Calculated properties

- gas-phase abstraction Cu(acac)2 + O → Cu(CH3C(O)CHC(CH2)O)(acac) + OH, acac: acetylacetonate: PBE0-D3(BJ)//ωB97X-D3(BJ) (remark: the same calculation in ωB97M-V missed its lab check on activation energies) ΔH‡(298 K) from separated reactants on the quartet surface -2.3 kJ mol⁻¹
- gas-phase protonolysis CrO2Cl2 + (CH3)3CNH2 → CrO2((CH3)3CNH)Cl + HCl: PW6B95-D3(BJ)//ωB97X-D3(BJ) (remark: the same calculation in ωB97M-V missed its lab check on activation energies) enthalpy barrier at 298 K with respect to the free reactants on the singlet potential energy surface 39.3 kJ mol⁻¹
- gas-phase abstraction MoHCp(CO)3 + CH3 → MoCp(CO)3 + CH4: ωB97M-V//ωB97X-D3(BJ) (remark: this method missed its lab check on activation energies) enthalpy of activation at 298 K (doublet pathway, from separated reactants) 1.3 kJ mol⁻¹
- the gas-phase ligand exchange Ta((CH3)3CN)(N(CH3)2)3 + SiH(CH3)3 → TaH((CH3)3CN)(N(CH3)2)2 + Si(CH3)3(N(CH3)2): PBE0-D3(BJ)//ωB97X-D3(BJ) (remark: not checked against measurements) enthalpy barrier at 298 K with respect to the free reactants on the singlet potential energy surface 41.4 kJ mol⁻¹
- the gas-phase ligand exchange Sb(N(CH3)2)3 + Al(CH3)3 → Sb(N(CH3)2)2(CH3) + Al(N(CH3)2)(CH3)2: r2SCAN-D4//ωB97X-D3(BJ) (remark: not checked against measurements) enthalpy barrier at 298 K with respect to the free reactants on the singlet potential energy surface -24.8 kJ mol⁻¹
- protonolysis reaction SnClF3(g) + HF(g) → SnF4(g) + HCl(g): CCSD(T)//ωB97X-D3(BJ) (remark: the same calculation in ωB97M-V missed its lab check on activation energies; its basis overbinds saddles with such heavy atoms, so the barrier is probably too low) enthalpy barrier at 298 K with respect to the free reactants on the singlet potential energy surface 54.6 kJ mol⁻¹
- the gas-phase reaction MoOCl4 + Si(OCH3)(OSiH3)3 → Mo(OSi(OSiH3)3)(CH3O)Cl4, second reactant: a molecular model of a methoxy group; surface modeled: silica: r2SCAN-D4//ωB97X-D3(BJ) (ωB97X-V for some structures) (remark: not checked against measurements) enthalpy barrier at 298 K with respect to the free reactants on the singlet potential energy surface 40.1 kJ mol⁻¹
- the gas-phase abstraction Rh(EtCp)(chd) + CH3 → Rh(cyclo[C(CH2CH2)CHCHCHCH])(chd) + CH4, chd: 1,3-cyclohexadiene: ωB97M-V//ωB97X-D3(BJ) (remark: this method missed its lab check on activation energies) enthalpy of activation at 298 K (doublet pathway, from separated reactants) 53.7 kJ mol⁻¹
- the gas-phase protolysis Mo(N(CH3)2)4 + (CH3)3CNH2 → Mo((CH3)3CNH)(N(CH3)2)3 + HN(CH3)2: PW6B95-D3(BJ)//ωB97X-D3(BJ) (remark: the same calculation in ωB97M-V missed its lab check on activation energies; part of the path wasn't followed, so the barrier may be higher) enthalpy barrier at 298 K with respect to the free reactants on the singlet potential energy surface 74.2 kJ mol⁻¹
- gas-phase oxidative addition Ru(Me-amd)2(CO) + N2H4 → Ru(Me-amd)2(NH2)2(CO), Me-amd: N,N'-dimethylacetamidinate: ωB97M-V//ωB97X-D3(BJ) (remark: this method missed its lab check on activation energies; spin-contaminated) enthalpy barrier at 298 K with respect to the free reactants on the singlet potential energy surface 162.1 kJ mol⁻¹
- vapor-phase SiF2 insertion into a bond of SiF4 producing SiF3SiF3: PW6B95-D3(BJ)//ωB97X-D3(BJ) (remark: the same calculation in ωB97M-V missed its lab check on activation energies) enthalpy barrier at 298 K with respect to the free reactants on the singlet potential energy surface 73.5 kJ mol⁻¹
- gas-phase abstraction Al(CH3CH(CH3)O)(CH3)2 + H -> Al(CH3C(CH3)O)(CH3)2 + H2: PW6B95-D3(BJ)//ωB97X-D3(BJ) (remark: the same calculation in ωB97M-V missed its lab check on activation energies) enthalpy of activation at 298 K (doublet pathway, from separated reactants) 4.2 kJ mol⁻¹